r²SCAN run on Rb₂AgF₅ (P4/mmm) finished: average self-force constant of Rb = 26 N/m, average self-force constant of Ag = 414 N/m, average self-force constant of F = 81 N/m